{"formula": "BiBeF₅", "sg": "P1", "xc": "r²SCAN+rVV10", "formation energy per atom [eV/atom]": -2.98}
{"formula": "orthorhombic potassium cadmium fluoride", "sg": "Pnma", "xc": "r²SCAN with independent particles and HSE06's gap", "IPA optical dielectric constant": 2.19, "Abbe number V_d": 72.6, "difference in optical absorption threshold between polarizations [eV]": 0.01, "absorption coefficient at 589 nm [per μm]": 0.00}
{"formula": "Zr5Ge3B", "sg": "P63/mcm", "xc": "PBEsol, Reuss's bound at 300 K", "bulk modulus in the Reuss approximation at 300 K calculated with the PBEsol functional [GPa]": 135.8}
{"formula": "InSbF₆", "sg": "R3̄", "xc": "r2SCAN meta-GGA", "volume [Å³/atom]": 16.4}
{"formula": "KC2N2I", "sg": "C2/m", "xc": "r2SCAN meta-GGA", "density [g/cc]": 2.40, "decomposition energy (negative if stable) [meV atom⁻¹]": 634, "atomisation energy per atom [eV/atom]": 4.43}
{"formula": "PtGeS", "sg": "Pca2₁", "xc": "r2SCAN meta-GGA", "density [g/cc]": 9.70, "decomposition energy (negative if stable) [meV atom⁻¹]": -213, "atomisation energy per atom [eV/atom]": 4.85}
{"formula": "CuBe₂Al", "sg": "Fm3̄m", "xc": "r2SCAN meta-GGA", "volume [Å³/atom]": 10.6}
{"formula": "Cu₂MgTe₂", "sg": "P3̄m1", "xc": "HSE06 hybrid DFT", "computed bandgap [eV]": 1.00}
{"formula": "LiLaSbAs", "sg": "P4/nmm", "xc": "GGA-PBEsol", "bulk resistivity at room temperature [micro-ohm cm]": 18.0}
{"formula": "Mg₆SbAsN₂", "sg": "Fm3̄m", "xc": "r2SCAN meta-GGA", "volume [Å³/atom]": 15.6}
{"formula": "Ta₄ReP₅", "sg": "I4/m", "xc": "r2SCAN meta-GGA", "magnetic moment [Bohr magnetons per atom]": 0.00}
{"formula": "Ni₄P₁₁", "sg": "Cm", "xc": "r2SCAN meta-GGA", "magnetic moment [Bohr magnetons per atom]": 0.00}
{"formula": "NbRh", "sg": "P4/mmm", "xc": "linear response in PBEsol", "EPC constant λ": 0.79}
{"formula": "defect chalcopyrite zinc gallium selenide", "sg": "I4̄", "xc": "r²SCAN, static, by perturbation theory", "powder-averaged static SHG coefficient [pm/V]": 29.51, "maximum static SHG coefficient for parallel polarizations [pm/V]": 40.32}
{"formula": "AgGa₃As₂Se₂", "sg": "P4̄m2", "xc": "r²SCAN+rVV10 with independent particles and HSE06's gap, where absorption reaches 1 per μm", "photon energy at which the absorption coefficient reaches 1 μm⁻¹ [eV]": 1.04}
{"formula": "sodium tetrafluoroaluminate", "sg": "Cmc2₁", "xc": "r²SCAN+rVV10", "density [g/cc]": 3.01, "atomisation energy per atom [eV/atom]": 5.05}